Calculated properties

| crystal | space group | method | lightness (L*) | a* value | b* coordinate in CIELAB colour space | metric chroma C*_ab |
|---|---|---|---|---|---|---|
| Pt5SiZn2 | Pbam, no. 55 | r2SCAN meta-GGA | 83 | -1 | 6 | 6 |
| BaBi4Sr | Pm, no. 6 | r²SCAN+rVV10 | 77 | 1 | -1 | 1 |